Task: estimate the r2SCAN result for TiNi₅ (Cmmm, No. 65) (+0.75% biaxial strain in the (001) plane).
Answer: cell parameter a 3.556 Å, lattice parameter b 10.64 Å, lattice constant c 3.529 Å, crystal density 8.486 g/cm^3, mean nearest-neighbor separation 2.478 Å and minimum first-shell distance around Ti 2.505 Å